Calculated properties

## Na2BeGeSb2 (P3m1, trigonal)
r2SCAN results
formation energy: -0.25 eV/atom

## InMgSb (R3m)
r2SCAN results
density: 5.227 g/cm³
mean distance to the nearest neighbour: 2.970 Å
lattice constant a: 4.448 Å
lattice constant c: 29.03 Å
mean distance from the Mg site to its 6 nearest neighbours: 3.040 Å